DFT results

Within r2SCAN+rVV10, initially bare diamond(100), with symmetric dimers (2×1), after adsorbing 7.9 HCl per nm² (1.01 nm² cell) (remark: r2SCAN+rVV10's magnetism here may be an artefact) is found to have a number of severed backbonds in the slab cell of 0.

HBr-covered rutile SnO₂(110) (3.1 HBr/nm², initially bare) (1.29 nm² cell) was studied in r2SCAN+rVV10 (remark: sensitive to the slab's thickness), where its number of severed backbonds in the slab cell equals 0.